Simulation summary

We ran r²SCAN+SOC on the HfZrTiN3(0 1 0) surface (Imm2, orthorhombic) (8.9 Å film) and found that its E_vac − EF is 2.2 eV.
When the (10-10) surface of Ba3Al3SiGe2 (R32) (4.4 Å film) is calculated with PBE, the avg. NN distance rNN is 2.756 Å, the film thickness t from the outermost nuclear positions is 3.936 Å and the shortest nearest-neighbor distance is 2.442 Å.
When the SnSiO4(0 1 0) surface (Cmmm, orthorhombic) (12.9 Å film) is calculated with PBE, the electron affinity (EA) is 5.7 eV.
When the wurtzite CdO(10-10) surface (15.5 Å film) is calculated with PBE+D2, the VBM depth below vacuum is 5.5 eV.